[BEEF-vdW] orthorhombic Cu₃PtLa₂ in Pmm2: electronic DOS in a window of about ±0.4 eV centered on the Fermi energy = 0.669 states/eV per atom
[OFR2] Nb4CN3 in Fmm2: electronic DOS in a window of about ±0.4 eV centered on the Fermi energy = 0.371 states/eV per atom, mixing enthalpy with respect to P-6m2 NbN and P-6m2 NbC = -28.12 meV/atom
[r2SCAN+rVV10] fluorite-type Al₂Pt in Fm-3m (remark: doubtful): electronic DOS in a window of about ±0.4 eV centered on the Fermi energy = 0.326 states/eV per atom
[TM] hexagonal AlTi₃N₂ in P6₃/mmc, cell parameters taken from Ti₃GaN₂: electronic DOS in a window of about ±0.4 eV centered on the Fermi energy = 0.446 states/eV per atom